Computed values

We ran DFT (PBEsol) on a (11-20)-oriented surface of wurtzite GaP (3.8 Å thick layer) and found that its mean distance to the nearest neighbour is 2.281 Å, its distance between the film's outermost nuclei is 2.281 Å and its shortest distance between two atoms is 2.281 Å.
We ran DFT (PBEsol) on a (1 1 0)-oriented surface of TiTaRu2 [P4/mmm] (8.7 Å thick layer) and found that its mean distance to the nearest neighbour is 2.606 Å, its distance between the film's outermost nuclei is 6.686 Å and its shortest distance between two atoms is 2.534 Å.
We ran r2SCAN meta-GGA on the (010) surface of Ta2W2Mo [Cm] (4.5 Å film) and found that its mean distance to the nearest neighbour is 2.601 Å, its distance between the film's outermost nuclei is 2.467 Å and its shortest distance between two atoms is 2.570 Å.
When a (0 1 0)-oriented surface of InGaAlP3 [Imm2] (6.0 Å thick layer) is calculated with DFT (PBE), the mean distance to the nearest neighbour is 2.410 Å, the distance between the film's outermost nuclei is 4.546 Å and the shortest distance between two atoms is 2.355 Å.
When a (1 0 0)-oriented surface of Ga5AsSb4 [I-4m2] (4.3 Å thick layer) is calculated with DFT (PBE), the mean distance to the nearest neighbour is 2.591 Å, the distance between the film's outermost nuclei is 2.969 Å and the shortest distance between two atoms is 2.428 Å.
When a (11-20)-oriented surface of greenockite (CdS) (8.4 Å thick layer) is calculated with DFT (PBE), the mean distance to the nearest neighbour is 2.500 Å, the distance between the film's outermost nuclei is 6.589 Å and the shortest distance between two atoms is 2.471 Å.
We ran DFT (PBEsol) on a (11-20)-oriented surface of Ti2Sn [P6_3/mmc] (7.0 Å thick layer) and found that its mean distance to the nearest neighbour is 2.757 Å, its distance between the film's outermost nuclei is 5.359 Å and its shortest distance between two atoms is 2.706 Å.
We ran r2SCAN meta-GGA on the (10-10) surface of ZrHfC2 [R-3m] (5.7 Å film) and found that its mean distance to the nearest neighbour is 2.127 Å, its distance between the film's outermost nuclei is 4.354 Å and its shortest distance between two atoms is 2.107 Å.